Crystal	Space group	Case	Theory	Remark	Result
Ir2ZnGa	P4/mmm	-	PBEsol	-	DOS near E_F (about ±0.2 eV) 0.214 states/eV per atom; mean magnitude of the group velocity on the Fermi surface 10.04 10⁵ m/s; Hill-averaged shear modulus G_H 107.0 GPa; VRH Young's modulus 280.0 GPa; elastic stiffness constant C11 367.9 GPa; elastic stiffness constant C12 185.2 GPa
RuSn2	I4/mcm	(100) surface, 6.4 Å film	r²SCAN+SOC	-	DOS near E_F (about ±0.2 eV) 0.317 states/eV per atom
CsAgS3	C2/c	(100) surface, film 11.2 angstroms in thickness	SCAN+rVV10	doubtful: it includes the strain energy of another functional's geometry	surface energy σ 0.58 J m⁻²
Ti5Nb3C4	Cm	-	MS-PBEl	-	DOS near E_F (about ±0.4 eV) 0.621 states/eV per atom
LaSnBi2	P4/mmm	neutral Bi interstitial, 32-atom cell, chemical potentials of the pure elements	WC	doubtful: it includes the strain energy of another functional's geometry	formation energy 1.50 eV
CuBiO3	-	thin film exposing the (100) face, thickness ≈ 10 Å, indices referred to the ordered cell, Sb substituted for the outermost Bi	PBEsol	-	average nearest-neighbour interatomic distance 1.946 angstrom; z_max − z_min of the atomic positions 8.658 angstrom; first-neighbor distance from a substitutional site to the film's host atoms 2.000 angstrom
dicobalt boride (Co2B)	I4/mcm	Ta replacing Co, 1 of 16 replaced	HSE06	doubtful	substitutional energy -1.23 eV
Ba3LaO4	Pmn21	-	optPBE-vdW	doubtful: it includes the strain energy of another functional's geometry	ΔE_f -2.82 eV per atom